DFT results

formula	symmetry	case	method	remark	result
tetragonal AuCo2Hf5	I4/mcm, No. 140	Ga dopant on an Au site, 1 out of 4	HSE06 hybrid DFT	-	substitution energy 0.3 eV
rhombohedral Ge8Si5Sn3	R3m, No. 160	-	DFT (PBEsol)	-	DOS within ~0.4 eV of E_F 0.098 states/eV per atom
CsCl-type ScZn (110) surface	-	9.3 Å thick film	HSE06 hybrid DFT	doubtful: it includes the strain energy of another functional's geometry	E_surf 1.5 J/m^2
GeSi5	P21/m	(010) surface, 7.7 Å film, hydrogen-capped	DFT (PBEsol)	-	conduction band minimum below the vacuum level 3.6 eV
FeCoPd2AsP	I212121	-	MACE-MPA-0 (machine-learned potential)	-	incompressibility 176 GPa
monoclinic GaIn5P6	Cm, No. 8	neutral P-site vacancy (site 3 of 6), 36 atoms/cell	r2SCAN meta-GGA	-	average displacement of first-nearest-neighbor atoms away from the defect site -0.146 Å; largest host-atom relaxation distance 0.570 Å
Zr6N6Te2S	P-31m	-	PET-OMAD-S (machine-learned potential)	-	E_form -1.6 eV atom⁻¹
trigonal Hf2S6Sn	P-31m, No. 162	nanosheet, 1L nanosheet	rVV10	-	ionisation energy 6.7 eV
orthorhombic Al2O5Zr	Cmcm, No. 63	-	r2SCAN meta-GGA	-	electron band mass 1.45 m_0
tetragonal F5KRb4 (100) surface	I4/mmm, No. 139	5.9 Å thick film	HSE06 hybrid DFT	-	mean nearest-neighbour (NN) spacing 2.736 Å; slab thickness between the outermost nuclei 3.883 Å; separation of the closest pair of atoms 2.663 Å
tetragonal MoTa6W	I4/mmm, No. 139	-	r2SCAN meta-GGA	-	V/N 17 Å³ per atom
cubic CrPd3	Pm-3m, No. 221	-	r2SCAN meta-GGA	-	magnetization M 0.8 μ_B/atom